r²SCAN predicts that Cr on Zr's site in monoclinic ZrO2 in P21/c (in its lowest form at each charge) (remark: the supercell may bias an open shell's anisotropy; not checked against measurements) has a slope of the formation energy with tensile biaxial strain in the (001) plane (charge -1, Fermi level at the valence band top) of 81 meV/% and a slope of the formation energy with tensile strain under uniaxial stress along [100] (charge -1, Fermi level at the valence band top) of -28 meV/%.
HSE gives interstitial O in amorphous In-Zn oxide (In:Zn = 1:2) (at a site where it rests at charge 0 as a peroxide ion, with O bonded to In at 2.18 Å, In at 2.23 Å, In at 2.32 Å, and O bonded to Zn at 2.02 Å, Zn at 2.05 Å, Zn at 2.27 Å) (remark: a learned potential made the glass; not checked against measurements, and a related check on crystals missed; one site in one model; includes a lasting rearrangement of the glass) a transition level above valence band (0/-2) of 1.39 eV.
r²SCAN predicts that the V_Ta–N complex in TaC in Fm-3m (N coordinated to 5 Ta, host C in off-lattice positions) (remark: not checked against measurements) has a binding energy of interstitial N to the vacancy (positive if they attract, without zero-point energy) of 2.65 eV and a binding energy of interstitial N to the vacancy (positive if they attract, with zero-point energy) of 2.70 eV.
ωB97X-D3(BJ) predicts that gaseous ZrEtCl3⁻ (doublet, anion of: trichloro(ethyl)zirconium) has a Hirshfeld charge on the Zr atom of 0.37 e, a Hirshfeld charge on the ethyl ligand of -0.34 e, a least positive Hirshfeld charge on one Cl atom of -0.36 e, a most positive Hirshfeld charge on one Cl atom of -0.34 e, a Hirshfeld spin population on the Zr atom of 0.84 and a Hirshfeld spin population on the ethyl ligand of 0.04.
DFT-LDA predicts that perovskite CaTiO3 ((110) film at -2% biaxial strain, space group Pnma, pseudocubic axes a ≤ b) (remark: the same calculation in PBEsol on the r2SCAN+rVV10 structure missed its lab check) has an optical permittivity along a of 6.28, an optical permittivity along b of 6.28 and an optical permittivity along c of 6.31.
transition-state theory on rev-vdW-DF2//r²SCAN+rVV10 predicts that the reaction [I]* + Ru(EtCp)2 → EtCp* + [I]Ru(EtCp) (Ru(EtCp)2 = bis(ethylcyclopentadienyl)ruthenium) at a full inhibitor layer of iodoethane (bound by EtI → C2H5* + I*; 2.7 per nm²), less one molecule per cell, on pristine Cu(111) (in-plane cell area 1.48 nm², pressure of the gas 10 Pa) (remark: not checked against measurements; an unconfirmed saddle; with estimated vibrations) has a log10 of the net rate per site in s⁻¹, ignoring competing reactions (150 °C) of -27.7, a log10 of the net rate per site in s⁻¹, ignoring competing reactions (250 °C) of -21.8 and a log10 of the net rate per site in s⁻¹, ignoring competing reactions (350 °C) of -17.9.
r²SCAN+rVV10 gives one HF molecule on free-standing monolayer 1H-WS2 with two S vacancies, one in each face and as close as they can be (dissociated and chemisorbed) (remark: one such state, which may not be the lowest) a distance of its centre of mass from the sheet's mid-plane of 1.20 Å, a lateral distance of its centre of mass from the defect's centre of 0.02 Å, a Bader charge of the molecule's atoms together of -1.10 e, a shortest distance from the molecule's H to the sheet's W of 1.85 Å, a shortest distance from the molecule's F to the sheet's W of 2.18 Å and a F-H distance between the molecule's formerly bonded atoms of 2.284 Å.
TASK on r²SCAN geometries predicts that carbon-doped InAs (F-43m) with a dopant concentration of 6.6×10²⁰ atoms/cm³ (3.7% of the arsenic replaced) (periodic dopant array, charge state q = 0, cell fixed to the undoped r2SCAN+rVV10 lattice, no SOC) (remark: the same calculation in HSE06 missed its lab check) has a calculated change in the band gap on doping (between the host-like band edges) of -0.149 eV.